At the full matrix elements in PBEsol, on HSE06's bands level, KNbS2 (P6_3/mmc, #194) (carriers: electrons) shows an electron mobility μ_e (full matrix elements) of 76 cm² V⁻¹ s⁻¹.

At the phonons alone in r2SCAN, at 300 K level, LaCoSiH (P4/nmm, #129) shows an electron MFP at 300 K from r²SCAN of 5.6 nm.

According to r2SCAN+rVV10, Cd(OH)2 (P-3m1) has a net magnetic moment μ of 0.0 μB per atom.

According to r2SCAN meta-GGA, YRh5 (P6/mmm) has a maximum zone-center phonon frequency without the nonanalytic correction of 272 cm⁻¹ and a frequency of the lowest-lying optical mode of -37 cm⁻¹.

According to r2SCAN meta-GGA, CaZn(SCN)4 (P-1, #2) has a net magnetic moment μ of 0.0 μB per atom.

According to r2SCAN meta-GGA, YbCd2 (P6/mmm) has a net magnetic moment μ of 0.0 μB per atom.

According to DD-r2SCANH with spin-orbit coupling, LaSI (Pbca) has a computed bandgap energy of 3.4 eV.

At the Boltzmann equation in PET-OMat (on a structure that the potential relaxed and DFT didn't) level, FePS (P2_1/c, #14) (temperature: 300, grain: 50) shows an isotropic average of the lattice thermal conductivity κ_l at 300 K from MLP-based BTE calculations of 55.70 W/mK, a BTE-calculated κ_latt in the direction of easiest heat flow at 300 K (ML interatomic potential) of 61.60 W/mK, a lattice thermal conductivity along the least conductive direction at 300 K (BTE, machine-learned potential) of 49.3 W/mK, a highest-to-lowest directional ratio of lattice thermal conductivity κ_l at 300 K obtained by solving the BTE with a machine learning potential (MLP) of 1.25, a direction-averaged LTC in the isotopically pure limit at 300 K (MLP-based phonon BTE) of 58.10 W/mK and a MLIP-predicted mean relative line width of the phonon modes at 300 K from the Peierls-Boltzmann equation of 0.1 %.

According to r2SCAN+rVV10, Pb3HfSiS7 (P6_3, #173) has a computed lowest direct bandgap of 1.08 eV.

According to r2SCAN+rVV10, Cs3Rb2ThP3 (C2/m) has a ΔH_f of -0.7 eV per atom.

At the r2SCAN+rVV10 level, TaWO5(OH) (P1, #1) shows an atomic volume of 12 Å³/atom.

At the r2SCAN meta-GGA level, Zr8Ti2Sb7 (P-31m, #162) shows a net magnetic moment μ of 0.0 μB per atom.